DFT results

r²SCAN run on TiAu [Pm-3m], cell parameters taken from TiZn finished: DOS within ~0.2 eV of EF = 0.762 states/eV per atom, average vF = 3.662 10⁵ m/s, spin polarization ratio near the Fermi energy = 16.23 %, Voigt–Reuss–Hill shear modulus = 43.85 GPa, Hill-averaged Young's modulus = 124.5 GPa, elastic constant C11 = 268.3 GPa